Computed values

compound & space group & system & functional & remark & unstable stacking energy, atoms relaxed only perpendicular to the fault plane [mJ/m²] & normalized displacement at the GSFE curve maximum, with atoms relaxed only normal to the fault plane & ideal shear strength (atoms relaxed only normal to the slip plane) [GPa] & generalized stacking fault energy (GSFE) at the end of the slip path, relaxed only normal to the fault plane [mJ/m²] \\
\hline
InAs & F-43m & slip by 1/6[11-2] on (111), in the glide set, with 10×10²⁰ free holes per cm³ & r2SCAN meta-GGA & not checked against measurements & 847 & 0.5 & 11.23 & 27.9 \\